Simulation summary

formula  symmetry  case  theory  remark  result
Al₃GaAs₄  Amm2, orthorhombic  -  PET-MAD-S 1.6 (machine-learned potential)  -  V/N 22.9 Å^3/atom
CuSc₂Mg₂  I4/mmm, tetragonal  -1.5% uniaxial strain along [100], other dimensions held  OFR2  -  computed electronic band gap 0.00 eV
Hg₄BeTe₅  I4̄, tetragonal  -  DFT-HSE06  -  computed electronic band gap 0.65 eV
Ta3C2  P-3m1  -  DFT-r2SCAN  -  D(E) averaged from about 0.2 eV below to about 0.2 eV above EF 0.493 states/eV per atom; polarization-averaged intraband plasma energy 4.420 eV; free-carrier plasma energy in the ab plane 4.662 eV; ħω_p,c 3.891 eV; bulk resistivity × MFP, directional mean 11.78 10⁻¹⁶ Ω m²; bulk resistivity × MFP, basal plane 10.84 10⁻¹⁶ Ω m²
Zr₂O  P3̄1m, trigonal  -  DFT-HSE06  -  computed electronic band gap 0.00 eV
PdNiCo₂Zr₂  C2/m, monoclinic  -  EAM (force field)  -  K0 166 GPa
CuAuV₄C₂  P6̄m2, hexagonal  -  HISS  -  D(E) averaged from about 0.2 eV below to about 0.2 eV above EF 0.535 states/eV per atom
Ac₂SrS₂H₄  I4/mmm, tetragonal  -  DFT-HSE06  -  min. optical phonon freq. at Γ (imag. as negative) 58.54 cm-1
Sr₄GeS₅  I4, tetragonal  at 4 GPa  DFT-r2SCAN  -  computed lowest direct bandgap 2.863 eV
MnSe (manganese selenide)  R3̄m, rhombohedral  -  DFT (LDA)  -  maximum spin magnetic moment on a single atom 3.996 μB
B8 beryllium telluride  -  -  DFT-PBEsol  -  formation enthalpy 0.07 eV atom⁻¹
CuAgSb  F4̄3m, cubic  -  PET-OMat-S (machine-learned potential)  without LO-TO splitting  highest phonon wavenumber at q = 0 (without LO–TO splitting) 170 cm-1